First-principles data

r2SCAN+rVV10 gives the reaction Se-Se + H2 → Se-H + H-Se of one molecule with one Se-Se bond in As$_2$Se$_3$ (amorphous) (at one 2.36 Å bond picked as typical, with the attacked Se bonded to 1 Se and 1 As, and the leaving Se to 1 Se and 1 As at an angle of 108° to the bond, in the product) (remark: a learned potential made the glass) a Bader charge on Se at the site of attack of -0.11 e, a leaving Se Bader charge of -0.15 e, a net atomic charge of the molecule's attacking H from Bader analysis of -0.04 e and a transferred-H Bader charge of -0.04 e.
r2SCAN+rVV10 predicts that the reaction Se-Se + HBr → Se-Br + H-Se of one molecule with one Se-Se bond in GeSe$_2$ (amorphous) (at one 2.41 Å bond picked for a low transition state, with the attacked Se bonded to 1 Ge and 1 Se, and the leaving Se to 1 Ge and 1 Se at an angle of 86° to the bond, at the transition state) (remark: a learned potential made the glass) has a Bader charge on Se at the site of attack of -0.14 e, a leaving Se Bader charge of -0.23 e, a net Bader charge on the reacting molecule's Br of -0.45 e and a transferred-H Bader charge of 0.00 e.